Calculated properties

Calculations on a surface Hf atom (bonded to 4 F and 4 O; 2.2 Å below the adsorbate-free surface's top heavy atom) beside intact adsorbed MeSH on fluorinated monoclinic HfO2(-111), with 18.3 F per nm² (coverage 0.76 per nm²) with r²SCAN on r²SCAN+rVV10 geometries (remark: the surface is metastable, as it has a lower form; a bond of the surface opens) yield a Bader charge on Hf in the ground state of 2.73 e and a final-state Bader charge of Hf, including the core-hole charge of 2.92 e.